## NaTlS$_{3}$ (space group Cmc2$_{1}$, no. 36)
the Bethe-Salpeter equation for an X-ray absorption spectrum (on r2SCAN's bands) results
remark: at one of S's 2 sites
cross-section at the first peak of the S K edge by the Bethe-Salpeter equation: 0.29 Mb